Computed values

Compound & Case & Functional & Remark & Result \\
\hline
amorphous SiO$_{2}$ surface model (OH coverage = 4.1 nm⁻²) & band of the bend of OH bonded to Si (mixed with the motion of the slab's own bonds; Si-O stretch of OH bonded to Si; the 2nd highest in wavenumber of 3 such; one mode per cell) at the reacting site before the step O-H* + Si(nPr)(OMe)3 → O-Si(OMe)3* + C3H8, A$_{cell}$ = 1.5 nm² & PBEsol & not checked against measurements; one small patch, and a learned potential made the glass; less sure, as it couples to atoms that were held; rough, from few k-points & absolute IR intensity A per cell (E ∥ surface, both directions summed) 190 km/mol \\
Si(001)-2×1 with adsorbed H on all spectator sites & band of the symmetric Si-H stretch of SiH3 bonded to Si (one mode per cell) at the reacting site after the step Si2H6(g) → SiH3* + SiH3* (at the two atoms of one dimer (bare Si and bare C)), A$_{cell}$ = 2.4 nm² & PBEsol & not checked against measurements; the product may have lower forms; rough, from few k-points & absolute IR intensity A per cell (E ∥ surface, both directions summed) 51 km/mol \\
β-Si$_{3}$N$_{4}$(0001) covered with NH$_{2}$ (6.0 nm⁻²) and NH (6.0 nm⁻²) & band of the antisymmetric N-H stretch of hydrogen-bonded NH2 bonded to Ru and Si (one mode per cell) at the reacting site after the step Ru(dmbd)(CO)3 → Ru(dmbd)(CO)2* + CO (dmbd = 2,3-dimethylbutadiene), A$_{cell}$ = 1.5 nm² & PBEsol & not checked against measurements; the product may have lower forms & integrated IR absorption intensity per cell, polarised along the surface normal 1.8 km/mol \\
Mo(110) (clean) & band of the in-plane vibration of H bonded to three Mo (the 2nd highest in wavenumber of 3 such; 3 modes per cell) at the reacting site after the step SiH2* → SiH* + H* (earlier: SiH4 dissociates at its bond to H, then the fragment gives H to the face), A$_{cell}$ = 1.1 nm² & PBEsol & not checked against measurements; the product may have lower forms & integrated IR absorption intensity per cell, polarised along the surface normal 0.1 km/mol \\